DFT results

Q: What does ωB97M-V/SMD//B3LYP-D4 give for the second transition state in the aqueous cleavage of the Si-O bond of SiF3-OSi(CH3)3 (a cluster model of a silylated oxide or low-k film) by water (3 further explicit waters, in pure water, associative path; at this point: Si-O breaks and H transfer)?
A: The Wiberg bond order between the central Si and the leaving O is 0.67, the intrinsic atomic orbital (IAO) charge on the Si center is 1.99 e and the charge of the departing O atom in the intrinsic atomic orbital basis is -1.00 e.

Task: estimate the ωB97M-V/SMD//B3LYP-D4 result for the first intermediate in the aqueous cleavage of the Si-O bond of SiH(OSiH3)2-OSiH3 (a cluster model of hydrogen silsesquioxane) by HF (3 further explicit waters, etchant at 1 mol/L, associative path; at this point: adduct).
Answer: Wiberg bond order between the central Si and the leaving O 0.68, intrinsic atomic orbital (IAO) charge on the Si center 1.66 e, charge of the departing O atom in the intrinsic atomic orbital basis -1.01 e and Si-F WBO (newly formed bond) 0.46

Task: estimate the ωB97M-V/SMD//B3LYP-D4 result for the second transition state in the aqueous cleavage of the Si-O bond of Si(CH3)3-OSi(OH)3 (a cluster model of a silylated oxide or low-k film) by H2O2 (keeping its O-O bond) (3 further explicit waters, etchant at 1 mol/L, associative path; at this point: Si-O breaks and 2 H transfers).
Answer: Wiberg bond order between the central Si and the leaving O 0.38, intrinsic atomic orbital (IAO) charge on the Si center 1.50 e and charge of the departing O atom in the intrinsic atomic orbital basis -1.01 e

Task: estimate the ωB97M-V/SMD//B3LYP-D4 result for the third intermediate in the aqueous cleavage of the Si-O bond of SiF3-OSi(OH)3 (a cluster model of SiO2) by water (helped by NH4⁺) (3 further explicit waters, etchant at 1 mol/L, associative path; at this point: adduct).
Answer: Wiberg bond order between the central Si and the leaving O 0.42, intrinsic atomic orbital (IAO) charge on the Si center 2.04 e and charge of the departing O atom in the intrinsic atomic orbital basis -0.88 e

Q: What does ωB97M-V/SMD//B3LYP-D4 give for the second transition state in the aqueous cleavage of the Si-O bond of Si(OSiH3)(OH)2-OSiH3 (a cluster model of SiO2) by OH⁻ with N(CH3)4⁺ (3 further explicit waters, etchant at 1 mol/L, its parts already together, associative path; at this point: Si-O breaks)?
A: The Wiberg bond order between the central Si and the leaving O is 0.23, the intrinsic atomic orbital (IAO) charge on the Si center is 1.88 e and the charge of the departing O atom in the intrinsic atomic orbital basis is -1.02 e.

Task: estimate the ωB97M-V/SMD//B3LYP-D4 result for the third intermediate in the aqueous cleavage of the Si-O bond of SiF3-OSiH3 (a cluster model of SiO2) by HO2⁻ (keeping its O-O bond) (3 further explicit waters, etchant at 1 mol/L, associative path; at this point: adduct).
Answer: Wiberg bond order between the central Si and the leaving O 0.59, intrinsic atomic orbital (IAO) charge on the Si center 1.95 e and charge of the departing O atom in the intrinsic atomic orbital basis -1.00 e

Task: estimate the ωB97M-V/SMD//B3LYP-D4 result for the intermediate in the aqueous cleavage of the Si-O bond of Si(OH)-O at a corner of the prism Si6O9, on the edge between its two triangles, whose other corners bear H (a cluster model of SiO2) by HF with H3O⁺ (3 further explicit waters, etchant at 1 mol/L, its parts already together, associative path; at this point: adduct).
Answer: Wiberg bond order between the central Si and the leaving O 0.65, intrinsic atomic orbital (IAO) charge on the Si center 1.91 e, charge of the departing O atom in the intrinsic atomic orbital basis -1.00 e and Si-F WBO (newly formed bond) 0.44

Task: estimate the ωB97M-V/SMD//B3LYP-D4 result for the transition state in the aqueous cleavage of the Si-O bond of Si(OSiH3)2(CH3)-OSiH3 (a cluster model of a low-k organosilicate) by water (helped by HF) (3 further explicit waters, etchant at 1 mol/L, direct path with no adduct; at this point: Si-O forms, Si-O breaks and 5 H transfers).
Answer: Wiberg bond order between the central Si and the leaving O 0.43, intrinsic atomic orbital (IAO) charge on the Si center 1.76 e, charge of the departing O atom in the intrinsic atomic orbital basis -0.92 e and Wiberg index of the developing Si···O bond 0.42

Task: estimate the ωB97M-V/SMD//B3LYP-D4 result for the second intermediate in the aqueous cleavage of the Si-O bond of Si(OH)2-O in the ring Si(OH)2O(Si(OH)2O)3 (a cluster model of SiO2) by water (3 further explicit waters, in pure water, associative path; at this point: adduct).
Answer: Wiberg bond order between the central Si and the leaving O 0.53, intrinsic atomic orbital (IAO) charge on the Si center 1.88 e and charge of the departing O atom in the intrinsic atomic orbital basis -1.03 e

Task: estimate the ωB97M-V/SMD//B3LYP-D4 result for the third transition state in the aqueous cleavage of the Si-O bond of Si(OCH2CH3)3-OCH2CH3 by water (3 further explicit waters, in pure water, associative path; at this point: Si-O breaks and 2 H transfers).
Answer: Wiberg bond order between the central Si and the leaving O 0.49, intrinsic atomic orbital (IAO) charge on the Si center 1.82 e and charge of the departing O atom in the intrinsic atomic orbital basis -0.70 e

Task: estimate the ωB97M-V/SMD//B3LYP-D4 result for the second transition state in the aqueous cleavage of the Si-O bond of Si(OSiH3)2(SiH3)-OSiH3 (a cluster model of silicon's native oxide) by HF with H3O⁺ (3 further explicit waters, etchant at 1 mol/L, its parts already together, associative path; at this point: Si-O breaks).
Answer: Wiberg bond order between the central Si and the leaving O 0.21, intrinsic atomic orbital (IAO) charge on the Si center 1.51 e and charge of the departing O atom in the intrinsic atomic orbital basis -0.87 e

Task: estimate the ωB97M-V/SMD//B3LYP-D4 result for the fourth transition state in the aqueous cleavage of the Si-O bond of SiF3-OSi(OH)2F (a cluster model of SiO2) by HF with H3O⁺ (3 further explicit waters, etchant at 1 mol/L, its parts already together, associative path; at this point: Si-O breaks).
Answer: Wiberg bond order between the central Si and the leaving O 0.04, intrinsic atomic orbital (IAO) charge on the Si center 2.08 e and charge of the departing O atom in the intrinsic atomic orbital basis -0.89 e

Task: estimate the ωB97M-V/SMD//B3LYP-D4 result for the SiO₂ cluster model Si(OH)₃-OSi(OH)₃ in the intermediate state of its Si–O bond-breaking reaction with OH⁻ in water (no further explicit waters, etchant at 1 mol/L, associative path; at this point: adduct).
Answer: Wiberg bond order between the central Si and the leaving O 0.52, intrinsic atomic orbital (IAO) charge on the Si center 1.87 e and charge of the departing O atom in the intrinsic atomic orbital basis -1.05 e

Q: What does ωB97M-V/SMD//B3LYP-D4 give for the first transition state in the aqueous cleavage of the Si-O bond of SiF-O at a corner of the cage Si4O6, whose other corners bear H (a cluster model of SiO2) by water (3 further explicit waters, in pure water, associative path; at this point: Si-O forms)?
A: The Wiberg bond order between the central Si and the leaving O is 0.70, the intrinsic atomic orbital (IAO) charge on the Si center is 1.97 e, the charge of the departing O atom in the intrinsic atomic orbital basis is -1.01 e and the Wiberg index of the developing Si···O bond is 0.13.

Q: What does ωB97M-V/SMD//B3LYP-D4 give for the third transition state in the aqueous cleavage of the Si-O bond of Si(OSiH3)2(CH3)-OSiH3 (a cluster model of a low-k organosilicate) by HF with acetic acid (3 further explicit waters, etchant at 1 mol/L, its parts already together, associative path; at this point: Si-O breaks)?
A: The Wiberg bond order between the central Si and the leaving O is 0.23, the intrinsic atomic orbital (IAO) charge on the Si center is 1.82 e and the charge of the departing O atom in the intrinsic atomic orbital basis is -0.86 e.

Q: What does ωB97M-V/SMD//B3LYP-D4 give for the second transition state in the aqueous cleavage of the Si-O bond of Si(CH2NH2)(OH)2-OSiH3 (a cluster model of a low-k film or a silane's monolayer) by HF2⁻ (3 further explicit waters, etchant at 1 mol/L, associative path; at this point: Si-O breaks)?
A: The Wiberg bond order between the central Si and the leaving O is 0.20, the intrinsic atomic orbital (IAO) charge on the Si center is 1.85 e and the charge of the departing O atom in the intrinsic atomic orbital basis is -1.06 e.